{"compound": "polar Pca2_1 Hf0.5Zr0.5O2(001) slab between the Ti faces of two TiN(111) electrodes shorted together", "system": "8 cation planes thick, ordered alloy, rock-salt TiN strained to fit the film, abrupt single-domain model, polarization counted from cubic fluorite, with Zr in place of all the outermost cations at its top interface, polarized toward the top interface", "method": "r2SCAN+rVV10", "remark": "the same calculation in HSE06 missed its lab check; electrons in the film probably pin an interface's barrier", "φBn at the interface where P points from the electrode into the film [eV]": 0.85, "electron Schottky barrier height with polarization pointing toward the interface [eV]": 0.34, "p-type Schottky barrier with polarisation pointing away from the interface [eV]": 3.75, "depth of the valence-band maximum below the electrode Fermi level (P toward the interface) [eV]": 4.25}
{"compound": "short-circuited capacitor of tetragonal P4mm PbZr0.5Ti0.5O3(001) with Ir-terminated IrAl(001) electrodes", "system": "17 cation planes thick, ending in (Zr,Ti)O2, ordered alloy, CsCl-type IrAl strained to fit the film, abrupt single-domain model", "method": "PBEsol with a finer k-mesh on r2SCAN+rVV10 geometries", "remark": "the same calculation in HSE06 missed its lab check; the electrode is strained by up to 5.7%; sensitive to the k-mesh; carriers spilled into the film in r2SCAN+rVV10, so barriers and fields reflect a pinned band edge, not the interface", "φBn at the interface where P points from the electrode into the film [eV]": 1.06, "electron Schottky barrier height with polarization pointing toward the interface [eV]": -0.22, "p-type Schottky barrier with polarisation pointing away from the interface [eV]": 1.36, "depth of the valence-band maximum below the electrode Fermi level (P toward the interface) [eV]": 2.63}
{"compound": "a shorted capacitor of wurtzite Al0.67Sc0.33N (0001) between Ti-ended TiN(111) electrodes", "system": "8 cation planes thick, ordered alloy with zigzag chains of the rarer cation, rock-salt TiN strained to fit the film, abrupt single-domain model, with 1/3 N removed and 1/3 O added for each outermost cation at its top interface, polarized toward the top interface", "method": "PBEsol on r2SCAN+rVV10 geometries", "remark": "the same calculation in HSE06 missed its lab check; the electrode is strained by up to 5.6%", "φBn at the interface where P points from the electrode into the film [eV]": 0.48, "electron Schottky barrier height with polarization pointing toward the interface [eV]": 0.64, "p-type Schottky barrier with polarisation pointing away from the interface [eV]": 2.34, "depth of the valence-band maximum below the electrode Fermi level (P toward the interface) [eV]": 2.18}